DFT results

crystal	system	method	remark	Bader charge of Ir (ground state) [e]	Bader charge of Ir (with the core hole, counting its charge) [e]
bare Ir(111)	surface Ir atom (bonded to 9 Ir, and to I and Ti of the adsorbate; 0.1 Å above the adsorbate-free surface's top heavy atom; one of 2 alike) beside reacted TiI4 (split into I2Ti (on Ir) and 2 × I (on Ir)), coverage 0.98 per nm²	r2SCAN on r2SCAN+rVV10 geometries	other products may be lower	-0.07	-0.22